Calculated properties

the gas-phase dissociation Ru(OH)4 → Ru(OH)3 + OH; r2SCAN-D4//ωB97X-D3(BJ) (remark: not checked against measurements); bond dissociation energy at 0 K 2.99 eV
wurtzite BeO with Mg on 25% of the cation sites, stress-free, one quasi-random Be36Mg12O48 cell, single domain; r²SCAN (remark: not checked against measurements); elastic constant C11 331 GPa; elastic constant C12 126 GPa; elastic constant C13 116 GPa; elastic constant C33 312 GPa; elastic constant C44 107 GPa
hydroxyl-covered anatase TiO2(001) with a terminal OH density of 4.7 × 10¹⁴ cm⁻², C atom (in C4H12N, which has no bond to the surface; bonded to 3 H and C) of reacted BuNH2 (turned into C4H12N (with H from the slab, with no bond to the surface)), surface concentration Γ = 0.78 nm⁻²; r2SCAN ΔSCF on r2SCAN+rVV10 geometries (remark: not checked against measurements; the real surface's full reconstruction is left out; other products may be lower); core-level C 1s binding-energy shift (relative to C bonded to 3 H and C in gaseous BuNH2) -0.19 eV; initial-state part of the C 1s shift (relative to C bonded to 3 H and C in gaseous BuNH2) 0.79 eV; final-state (screening) part of the C 1s shift (relative to C bonded to 3 H and C in gaseous BuNH2) -0.98 eV
H-terminated Si(001)-(2×1) with one subsurface C atom directly below the reaction site, reaction Si2H6(g) + H* → SiH3* + SiH4(g) (exchange with a surface group; the molecule's Si atom gives one of its own H atoms to the leaving group, and takes the surface's) at a surface Si atom, 2.36 nm² surface cell; rev-vdW-DF2//r2SCAN+rVV10 (remark: not checked against measurements); activation barrier (from the adsorbed state) 1.81 eV; transition-state energy (relative to the separated reactants) 1.49 eV; reverse barrier (from the adsorbed products) 1.84 eV; overall barrier (largest rise from any state to a later one, desorption included) 1.81 eV
freestanding ZrO2 membrane with (001) faces and 6 cation layers, derived from the monoclinic P21/c polymorph, 27 Å² surface cell, 1 H2O added to each of the top and bottom faces; LDA on r2SCAN+rVV10 geometries (remark: the same calculation in r2SCAN+rVV10 missed its lab check); surface energy (mean of both faces, relative to the crystal and free H2O at 0 K) 0.36 J/m2; energy change from the bare film (per H2O taken up, negative if favorable) -2.485 eV
W [Im-3m], step along [1-11] on the (110) surface, unreconstructed, one layer high, from the vicinal (3 2 -1) surface with terraces 6.4 Å wide, for the W atom with 12 neighbours within 3.28 Å; PBEsol; outward displacement from the bulk site (normal to the vicinal surface) 0.04 Å; mean change in its bond lengths from the bulk -0.5 %; centre of its occupied d states (relative to the Fermi level) -2.65 eV
nitrogen–zinc neutral-atom pair in isolation, vs. Ecm, classical scattering on the repulsive part of V(r), lowest state found; scalar-relativistic r2SCAN (remark: not checked against measurements); momentum-transfer cross section (at 100 eV) 2.14 Å²; momentum-transfer cross section (at 300 eV) 1.19 Å²; momentum-transfer cross section (at 1000 eV) 0.579 Å²; momentum-transfer cross section (at 3000 eV) 0.250 Å²
GaN(0001) with 75% of the surface Ga atoms terminated by OH and 25% by H2O, after replacement of 1.0 OH/nm² with F, 1.05 nm² surface cell; r2SCAN+rVV10 (remark: the polar slab has an unscreened field; the starting surface has a lower form); mean Bader charge (added F bonded to 1 Ga) -0.78 e; mean F-Ga bond length (added F bonded to 1 Ga) 1.805 Å
H-terminated Si(100)-(2×1), one H per dimer atom, etch step (*Si)2(*SiH)SiCl + HCl(g) → (*Si)(*SiH)SiCl2 + *SiH (HCl breaking the Si-Si back bond), 1.18 nm² surface cell; HSE06-D3(BJ)//r2SCAN+rVV10 (remark: not checked against measurements); adsorption energy before reaction (negative if bound) -0.24 eV
amorphous indium gallium zinc oxide with an atomic ratio of In:Ga:Zn = 3:1:1, O atom (of a hydroxyl; neighbours In at 2.28 Å (which has 6 O), In at 2.30 Å (6 O), In at 2.31 Å (6 O); H at 0.977 Å; 0.98 Å from the defect) at interstitial H (charge +1; as a hydroxyl; nearest metals In at 2.6 Å, Zn at 2.7 Å, In at 2.7 Å, Ga at 2.7 Å and In at 2.8 Å), broadening = 1 eV, energy calibrated to expt. ZnO peak; LAK with a full core hole on r2SCAN geometries (remark: such values missed their lab check; a learned potential made the glass); onset of the O K-edge absorption (where the cross-section reaches 0.25 Mb) 533.47 eV; centroid of the O K-edge absorption (over 528 to 548 eV) 539.07 eV; peak energy of the O K-edge absorption (1st of 2 peaks) 535.4 eV; peak energy of the O K-edge absorption (2nd of 2 peaks) 539.0 eV
initially clean amorphous Al2O3 after adsorption of 5.4 HCl/nm², removal of one surface atom as AlCl3(g), 1.11 nm² surface cell; HSE06//r2SCAN+rVV10 (remark: not checked against measurements; a rebuilt layer, which a real surface needn't reach; an upper bound; one patch of a glass that a learned potential made); removal energy (at the easiest site found, with any ligands taken from the surface) 2.25 eV
Mo at the Σ5 symmetric tilt grain boundary on the (210) plane with [001] tilt axis in fcc Rh, 1 solute atom per 0.81 nm²; PBEsol (remark: only its sign in r2SCAN was checked against measurements); Rice-Wang change in the work of separation per solute atom (negative if embrittling) (solute left where the cleavage finds it) 0.30 eV